Calculated properties

When NbCoGe (space group P6₃mc) is calculated with r²SCAN-L (remark: doubtful: it includes the strain energy of another functional's geometry), the formation energy is -0.40 eV/atom. When silver lanthanum molybdate (LaAgMo₂O₈) (space group I4̄) is calculated with DFT (LDA) (remark: doubtful: it includes the strain energy of another functional's geometry), the formation energy is -2.46 eV/atom. We ran WC on Cu₂ZnGeTe₄ (space group I4̄) (remark: doubtful: it includes the strain energy of another functional's geometry) and found that its formation energy is -0.03 eV/atom. We ran r²SCAN-L on hafnium indium carbide (Hf₂InC) (space group R3m) (remark: doubtful: it includes the strain energy of another functional's geometry) and found that its formation energy is -0.76 eV/atom. When Mn3Fe8Si5 (space group Pm-3m) is calculated with TM, the formation energy is -0.50 eV/atom. We ran rVV10 on AgInP₂Se₆ (space group P3̄1c) and found that its formation energy is -0.19 eV/atom. When CoNiCu4 (space group P3m1) is calculated with AM05 (remark: doubtful: it includes the strain energy of another functional's geometry), the formation energy is 0.03 eV/atom. When WRu₂Ir (space group Cmcm) is calculated with DFT-r2SCAN, the formation energy is -0.24 eV/atom. When ordered Pt₃Si₀.₂₅Ge₀.₇₅ (space group Cm) is calculated with MS-PBEl (remark: doubtful: it includes the strain energy of another functional's geometry), the formation energy is -0.38 eV/atom. We ran DFT-HSE06 on Ba2Sr2Au2O (space group I4/mmm) (remark: doubtful: it includes the strain energy of another functional's geometry) and found that its formation energy is -1.08 eV/atom. We ran OFR2 on Co₈Al₃B (space group P422) (remark: doubtful: it includes the strain energy of another functional's geometry) and found that its formation energy is 0.02 eV/atom. When Cu₁₂AlSn₃ (space group P6̄m2) is calculated with DFT-r2SCAN, the formation energy is -0.01 eV/atom. When V₂MoSi (space group Ama2) is calculated with PET-MAD-S 1.6 (machine-learned potential), the formation energy is -0.51 eV/atom. When ordered Ba₁.₅Sr₀.₅PdAg₃Ga₄ (space group Fmm2) is calculated with r²SCAN+SOC (remark: doubtful: it includes the strain energy of another functional's geometry), the formation energy is -0.40 eV/atom. We ran DFT (LDA) on Zr₂Ge (space group P6̄2m) (remark: doubtful: it includes the strain energy of another functional's geometry) and found that its formation energy is -0.75 eV/atom. We ran DFT-PBEsol on Cd8Te3Se4S (space group P3m1) and found that its formation energy is -0.48 eV/atom.